Calculated properties

formula	system	theory	remark	result
Si0.5Ge0.5(100)-(2×1), with one H on each dimer atom	etch step (*Si)2(*SiH)Ge(OH) + H2O(g) + H2O(g) → (*Si)(*SiH)Ge(OH)2 + *SiH + H2O(g) (H2O breaking the Ge-Si back bond, with a second H2O as the proton's relay), at the Ge that starts bonded to O at 1.81, Si at 2.40, Si at 2.41 and Si at 2.46 Å, whose 2.41 Å bond breaks, 1.22 nm² cell	HSE06-D3(BJ)//r2SCAN+rVV10	its k-points omit Γ, so the gap may be too wide; one random arrangement of the alloy	E$_{LUMO}$ − E$_{vac}$ of the slab (after the step, any gaseous product desorbed) -3.18 eV
Si(111) surface with each topmost Si atom bonded to one H atom	etch step (*Si)SiH2F + H2O(g) → *SiH + SiH2F(OH)(g) (H2O breaking the last Si-Si back bond), 1.15 nm² cell	r2SCAN+rVV10	its k-points omit Γ, so the gap may be too wide	E$_{LUMO}$ − E$_{vac}$ of the slab (after the step, any gaseous product desorbed) -3.62 eV
(101) face of α-cristobalite (SiO$_2$) bearing 4.9 single silanols (≡Si–OH) per square nanometre	reaction O-H* + SiH3(NSi2H6) → O-SiH2(NSi2H6)* + H2 (first ligand exchange), 1.63 nm² cell	HSE06-D3(BJ)//r2SCAN+rVV10	-	E$_{LUMO}$ of the reacted slab vs. vacuum (any gas-phase product removed) -1.28 eV